{"compound": "BaPtGa", "space_group": "P213", "method": "DFT (r2SCAN)", "magnetic moment [μB per atom]": 0.0}
{"compound": "SnSrBa2Se4", "space_group": "P2/m", "method": "r²SCAN+rVV10", "magnetic moment [μB per atom]": 0.0}
{"compound": "Al2PdS4", "space_group": "I4/m", "method": "r²SCAN+rVV10", "magnetic moment [μB per atom]": 0.0}
{"compound": "ZnPbF6", "space_group": "R-3", "method": "r²SCAN+rVV10", "magnetic moment [μB per atom]": 0.0}
{"compound": "Sn3La6Br2Cl4", "space_group": "P3m1", "method": "r²SCAN+rVV10", "magnetic moment [μB per atom]": 0.0}
{"compound": "EuTa2O6", "space_group": "Pnma", "method": "DFT (r2SCAN)", "magnetic moment [μB per atom]": 0.0}
{"compound": "vanadium(III) oxyfluoride", "space_group": "P4_12_12", "method": "DFT (r2SCAN)", "magnetic moment [μB per atom]": 0.7}
{"compound": "rubidium hexafluorozirconate", "space_group": "Fm-3m", "method": "DFT (r2SCAN)", "magnetic moment [μB per atom]": 0.0}